Calculated properties

Q: What does PBEsol ΔSCF on r²SCAN geometries give for an O atom (bonded to 5 Ti at 2.06 to 2.27 Å; 0.1 Å from the defect's centre; in the electrode's outer plane) at an N vacancy (in the electrode's outer plane) in a stack of amorphous Al2O3 between TiN(001) electrodes with 5.2 more O per nm² (remark: atoms' shifts narrowly missed their lab check; one small model of the interface; the stack has a lower, rebuilt form; includes a wider rearrangement of the stack; atoms move off their sites)?
A: The ΔBE (O 1s, same atom, with defect minus without) is 0.59 eV, the initial-state component of the O 1s CLS vs. the same atom in the defect-free cell is 1.16 eV and the O 1s ΔBE, final-state part (with defect minus without, same atom) is -0.57 eV.

Task: estimate the DFT-HSE06 result for the C_O-V_O complex in monoclinic ZrO2 (space group P2_1/c) (charge -1, spin 1/2, on the O site with 4 Zr at a mean 2.21 Å and the O site with 3 Zr at a mean 2.09 Å, about C1 symmetry, nucleus: Zr with 7 O at 2.06 to 2.28 Å, 3.39 Å from the atom with the most spin) (remark: hardly checked against measurements for such a metal; much of the isotropic part may be the PAW potential's error; the isotropic part is numerically unsure by about 3 MHz; the orbital term is left out, and may be large; the isotropic part lacks core polarization).
Answer: smallest-magnitude principal value of the ⁹¹Zr hyperfine tensor -8.86 MHz, ⁹¹Zr principal hyperfine coupling constant of intermediate magnitude -9.67 MHz and zirconium-91 principal hyperfine coupling (largest in magnitude) -10.6 MHz

Task: estimate the scalar-relativistic CCSD(T) result for an isolated pair of neutral Ne and Te atoms (lowest electronic state found, spin-unrestricted) (remark: unlike r2SCAN's).
Answer: net number of unpaired electrons at 0.3 Å 0.00

Q: What does r²SCAN+rVV10 give for the etch step (*Si)2(*SiH)SnH + HCl(g) → (*Si)2SnHCl + *SiH2 (HCl breaking the Sn-Si dimer bond; Sn in place of the reacting Si atom) on Si(100)-2×1 with the dangling bond of every dimer atom saturated by one H (computational cell spanning 1.18 nm² in the surface plane)?
A: The change in surface-normal dipole per cell at the TS vs. the pre-reaction surface (outward positive) is -0.46 e Å, the Hirshfeld charge at the saddle point on the Sn atom taking part in the reaction is 0.29 e, the Hirshfeld charge at the saddle point on the Si atom taking part in the reaction is 0.11 e, the Hirshfeld charge at the saddle point on the Cl atom taking part in the reaction is -0.25 e, the Hirshfeld charge at the saddle point on the H atom taking part in the reaction is -0.04 e and the change in the slab's outward dipole per simulation cell from the unreacted surface to the products before desorption is -0.30 e Å.

Q: What does one-shot HSE06 on r²SCAN+rVV10 orbitals and geometries give for a free-standing (100) film of 4 cation layers cut from non-polar orthorhombic (Pbcn) HfO2 (indexed on a 4.9 × 5.7 × 5.2 Å cell, bare) (remark: not checked against measurements)?
A: The γ_surf (mean of both faces) is 1.95 J m-2, the excess energy over the monoclinic bulk crystal (space group P21/c) is 967.5 meV per cation and the energy of the uncleaved crystal above the bulk monoclinic phase (space group P21/c) is 65.4 meV per cation.

Q: What does HSE06 on r²SCAN+rVV10 geometries give for HfO2, tetragonal, S.G. P42/nmc, N on 3.12% of anion sites, compensating O vacancies on 1.56% of O sites (sharing the in-plane lattice of the polar phase's (001) film at +2% biaxial strain, in the orientation where its own energy is lowest, Hf32O61N2 computational cell) (remark: not checked against measurements; the tetragonal cell is distorted, and is tetragonal only on average)?
A: The calculated band gap (counting any defect levels) is 5.25 eV.

Task: estimate the rev-vdW-DF2 result for an ordered monolayer of the thiol C11H25NS (R-SH → RS* + H*, R = 11-aminoundecyl, H* on a surface anion) on pristine Cu2O(111) (3.23 × 10¹⁴ molecules/cm², 1 per cell) (remark: not checked against measurements; a non-stoichiometric surface may be more stable; includes a rearrangement of the surface).
Answer: ΔE_rxn per molecule (vs uncoated surface + gas, negative if favourable) -2.59 eV and area-normalised energy of reaction between the uncoated substrate and the vapour (negative when exothermic) -8.4 eV/nm²

Q: What does PBEsol on r²SCAN+rVV10 geometries give for Hf-site Al at the (011) head-to-tail 90° domain boundary in ferroelectric Pca21 Hf0.5Zr0.5O2 (a twin that exchanges b and c, by the operation (a,c,b), cations ordered in planes that alternate along a, charge -1, defect at (0, 0, 0) of the non-polar parent's cell, one defect per 75 Å² of wall, wall moving with oxygen staying in its cation tetrahedron) (remark: not checked against measurements)?
A: The barrier to domain-wall motion in the defect-free reference, same wall area is 0.068 eV.